- RhPt (R-3m): GGA-PBEsol density of states within about 0.2 eV of the Fermi level 1.682 states/eV per atom, mean Fermi velocity 4.350 10⁵ m/s
- LuIn2GaO6 (R3): SevenNet-l3i5 (machine-learned potential) (remark: without LO-TO splitting) highest zone-center phonon 600 cm⁻¹
- CoCuAl3 (I4mm), +2% biaxial strain in the (001) plane: GGA-PBEsol strain normal to the (001) plane -3.049 %
- Ge3Si3N8 (R-3m): GGA-PBE calculated band gap 2.55 eV
- InCl3, sheet: BLYP electron affinity 4.52 eV
- CrWCuGa (P4mm), at 12 GPa: GGA-PBEsol magnetic moment 0.00 μB per atom
- HfTi3Si4 (Pmmm), at 5 GPa: GGA-PBEsol volume 14.4 Å³ per atom
- Zn6Bi3BrCl2 (P31m): PBE+D3(BJ) formation energy -0.11 eV per atom
- In2AlN3 (P3m1): r²SCAN+rVV10 volume 13.7 Å³ per atom
- VMoTe4 (P-6m2): MACE-MPA-0 (machine-learned potential) (remark: doubtful: it includes the strain energy of another functional's geometry) formation energy -0.29 eV per atom
- Ru4GePb (P-6): GGA-PBE magnetic moment 0.10 μB per atom
- Ba2ZrTiO6 (Fm-3m), ε_biax = -1% in the (001) plane: r²SCAN lowest optical phonon at the zone centre (negative if imaginary) 81.67 cm⁻¹